NaLiIn$_{2}$O$_{4}$ (I-4, #82) was studied in SCAN+rVV10 (remark: doubtful: the cell and its end members may not have kept one structure), where its energy of mixing from NaInO2 and LiInO2 in the I-42d structure equals 20.88 meV/atom.